Computed values

[LDA] ZrSnS2Se2 in P3m1, +2% uniaxial strain along [1-100] (remark: doubtful: the gap is so narrow that the bands may be inverted): electron effective mass m* = 0.39 m_0
[LDA] Hf2IrAgSn2 in R3m, -1.6% uniaxial strain along [1-100] (remark: doubtful): electron effective mass m* = 0.45 m_0
[r²SCAN+D3(BJ)] Ag2S in Pn-3m: electron effective mass m* = 0.36 m_0; vs experiment: Ag2S (β): electron mass = 0.23 m_e
[GFN1-xTB (tight binding)] beta-silicon nitride in P6_3/m, uniaxial [1-100] strain of -2%: electron effective mass m* = 1.30 m_0; vs experiment: Si3N4 (amorphous): electron mass = 0.5 m_e (film, approximate value)
[LDA] Al4As3Sb in Cm (remark: doubtful): electron effective mass m* = 0.36 m_0
[r2SCAN] Cd5SeTe4 in Imm2: electron effective mass m* = 0.09 m_0
[PBEsol] strontium hafnate in Pm-3m, 20 GPa: electron effective mass m* = 0.43 m_0
[PBEsol] LiNbS3 in R-3, uniaxial [1-100] strain of +0.75% (remark: doubtful): electron effective mass m* = 0.86 m_0
[PBE+D3(BJ)] MgSnO2 in Pm: electron effective mass m* = 0.59 m_0
[GFN1-xTB (tight binding)] Mo2SeS3, two-dimensional crystal, biaxially strained in plane by +0.8%: electron effective mass m* = 0.54 m_0
[LDA] SrPbF4 in P4/nmm: electron effective mass m* = 0.63 m_0
[PBEsol] BaSnN2C2S2Cl2 in Pm, -1.6% biaxial strain in the (001) plane: electron effective mass m* = 0.86 m_0